First-principles data

1. Mo3Al (space group Pm-3n), rhenium dopant on a molybdenum site: RPBE on r²SCAN geometries (remark: not checked against measurements) solution energy of Re relative to bulk Re and bulk Mo 0.08 eV
2. V2AlC (space group P63/mmc), Be on V's site: optB86b-vdW on r²SCAN geometries (remark: not checked against measurements) solution energy of Be relative to bulk Be and bulk V 1.98 eV
3. molybdenum (space group Im-3m), iodine in an interstitial position, minimum-energy I site, 9 Mo in the coordination shell, Mo dislodged from host lattice sites, I2 as source gas: r²SCAN+rVV10 on rescaled r²SCAN geometries (remark: not checked against measurements; the small cell strains the interstitial, raising its energy) E_sol (no ZPE) 10.92 eV, ZPE-corrected solution energy (ZPE from r2SCAN) 10.96 eV
4. vanadium mononitride (space group P-6m2), gold dopant on a vanadium site, rich limits from the elemental reference phases or the onset of spontaneous vacancy formation, neglecting secondary compound phases: PBEsol on r²SCAN geometries (remark: not checked against measurements) heat of solution of bulk gold at the V-rich limit 7.47 eV, heat of solution of bulk gold at the N-rich limit 4.71 eV
5. nickel disilicide (space group Fm-3m), tin dopant on a nickel site, rich limits from the elemental reference phases or the onset of spontaneous vacancy formation, neglecting secondary compound phases: RPBE on r²SCAN geometries (remark: not checked against measurements) heat of solution of bulk tin at the Ni-rich limit 4.80 eV, heat of solution of bulk tin at the Si-rich limit 3.86 eV
6. ScAl (space group Pm-3m), lithium dopant on a scandium site, rich limits from the elemental reference phases or the onset of spontaneous vacancy formation, neglecting secondary compound phases: optB86b-vdW on r²SCAN geometries (remark: not checked against measurements) heat of solution of bulk lithium at the Sc-rich limit 0.49 eV, heat of solution of bulk lithium at the Al-rich limit -0.47 eV
7. dimolybdenum nitride (space group I41/amd), palladium dopant on a molybdenum site: PBEsol on r²SCAN geometries (remark: not checked against measurements; the host's order may not be its lowest; the perfect host can distort, which makes this less sure; may not be converged with the cell's size) solution energy of Pd relative to bulk Pd and bulk Mo 0.86 eV
8. aluminum (space group Fm-3m), yttrium substitutional: optB86b-vdW on r²SCAN geometries (remark: not checked against measurements) E_sol(Y) vs. bulk Y -0.48 eV
9. iridium monosilicide (space group Pnma), silver dopant on an iridium site: RPBE on r²SCAN geometries (remark: not checked against measurements) solution energy of Ag relative to bulk Ag and bulk Ir 1.44 eV
10. molybdenum disilicide (space group I4/mmm), osmium dopant on a silicon site, rich limits from the elemental reference phases or the onset of spontaneous vacancy formation, neglecting secondary compound phases: RPBE on r²SCAN geometries (remark: not checked against measurements; may not be converged with the cell's size) heat of solution of bulk osmium at the Mo-rich limit 3.08 eV, heat of solution of bulk osmium at the Si-rich limit 3.77 eV
11. Ni2Al3 (space group P-3m1), titanium dopant on an aluminum site, lowest-energy inequivalent site: PBEsol on r²SCAN geometries (remark: not checked against measurements) solution energy of Ti relative to bulk Ti and bulk Al 0.69 eV
12. Ti2AlC (space group P63/mmc), chromium dopant on a titanium site: optB86b-vdW on r²SCAN geometries (remark: not checked against measurements) solution energy of Cr relative to bulk Cr and bulk Ti 1.22 eV
13. tungsten mononitride (space group Pm-3m), zirconium dopant on a tungsten site, rich limits from the elemental reference phases or the onset of spontaneous vacancy formation, neglecting secondary compound phases: PBEsol on r²SCAN geometries (remark: not checked against measurements) heat of solution of bulk zirconium at the W-rich limit -0.71 eV, heat of solution of bulk zirconium at the N-rich limit -1.80 eV
14. palladium silicide (space group P-62m), bismuth dopant on a palladium site, most favorable crystallographically distinct site, rich conditions limited only by the pure elements or spontaneous vacancies, no other intermetallics or compounds included: optB86b-vdW on r²SCAN geometries (remark: not checked against measurements) heat of solution of bulk bismuth at the Pd-rich limit 2.37 eV, heat of solution of bulk bismuth at the Si-rich limit 1.36 eV
15. titanium monocarbide (space group Fm-3m), tin dopant on a titanium site: r²SCAN (remark: not checked against measurements) solution energy of Sn relative to bulk Sn and bulk Ti 6.52 eV
16. an extra Ni atom in porous organosilicate glass (SiCOH) with two methyl groups to three Si, charge +2, Fermi level at mid-gap, mean over cells' lowest sites: HSE06 on r²SCAN geometries (remark: not checked against measurements; the glass is a bond-switching model) solution energy referenced to the isolated Ni atom -0.02 eV